Computed values

crystal, space group, case, method, result
Y4Ni3Ge, Pmm2, -, revTPSS, ΔE_f -0.5 eV atom⁻¹
VCa₃N₃, Cmcm, -, DD-r²SCANH, "DD-r²SCANH direct–fundamental gap difference E_g,dir − E_g 0.00 eV"
Pt₂Tm₅Te₂, Cmcm, temperature: 300, r²SCAN, "four-phonon scattering fraction for heat-carrying modes at 300 K from the Boltzmann transport equation with r2SCAN 10.6 %; phonon mean free path at 50% cumulative lattice thermal conductivity at 300 K (BTE, r2SCAN) 8.0 nm"
HgCu₂SiTe₄, I-42m, -, r²SCAN+rVV10, "aa component of the lattice thermal conductivity tensor at 300 K (BTE with r2SCAN force constants) 2.80 W m⁻¹ K⁻¹; κ_ph(300 K) parallel to b from the Peierls–Boltzmann equation at the r²SCAN level 2.80 W m⁻¹ K⁻¹; c-axis lattice thermal conductivity at 300 K from the Boltzmann transport equation with r2SCAN 2.16 W m⁻¹ K⁻¹; phonon mean free path at 50% cumulative lattice thermal conductivity at 300 K (BTE, r2SCAN) 75.0 nm; Tr(κ_L)/3 of the isotopically pure material at 300 K (BTE, r2SCAN functional) 2.61 W m⁻¹ K⁻¹; four-phonon scattering fraction for heat-carrying modes at 300 K from the Boltzmann transport equation with r2SCAN 22.6 %"
ordered Sr₀.₂₅Ca₀.₇₅O, Pm-3m, -, HSE06, V/N 15 A^3/atom
WTi₃N₄, Pm-3m, -, r²SCAN, "ω_p,mid/ω_p,max (principal values) 1; α_sol (flat surface) 16 %; T_vis (daylight, 10 nm thick film) 52 %; localised surface plasmon Q factor (−ε_1/ε_2) for 633 nm light 4.12; reflectivity R(λ = 633 nm) 90 %; variation of reflectance R with polarisation at 633 nm 0 points"
CsH₂PO₂, Pnma, -, QSGW, calculated bandgap energy 10.4 eV
CuBa, P6₃/mmc, -, rev-vdW-DF2, magnetic moment per atom 0.0 μ_B/atom
Ruddlesden–Popper Sn₂Sr₃O₇, Cmc2₁, -, r²SCAN, r2SCAN Boltzmann-transport lattice thermal conductivity κ_l along the best-conducting direction at 300 K 2.78 W m⁻¹ K⁻¹
Al2SnTe, I-42d, "temperature: 300, mass of: Al, mass: 69.7", "Boltzmann equation in r²SCAN+rVV10, with Al's mass set to 69.7", "Tr(κ_ph)/3 at T = 300 K from the phonon Boltzmann equation at the r2SCAN level, with one atomic species assigned a different mass 12.41 W m⁻¹ K⁻¹; lattice thermal conductivity along the most conductive direction at 300 K (BTE, r2SCAN, atomic mass of one element changed) 12.93 W m⁻¹ K⁻¹; lattice thermal conductivity along the least conductive direction at 300 K (BTE, r2SCAN, one element's atomic mass modified) 11.37 W m⁻¹ K⁻¹; ratio of κ_ph along the most conductive direction to that along the least conductive at 300 K with one element assigned a different mass (Boltzmann transport, r²SCAN meta-GGA) 1.14; direction-averaged κ_L at 300 K without isotope scattering (r2SCAN phonon BTE, modified atomic mass for one element) 12.63 W m⁻¹ K⁻¹; mean fractional linewidth ⟨Γ/ω⟩ at T = 300 K from the phonon BTE (r2SCAN, one element assigned a different mass) 0.82 %"
GaCd₂AgS₄, Pmn2₁, -, r²SCAN, ε_∞ (r2SCAN) 5.70
ordered Hg₀.₂₅Cd₀.₇₅Te, I-42m, (110) facet, r²SCAN+rVV10, surface energy γ 0.3 J/m2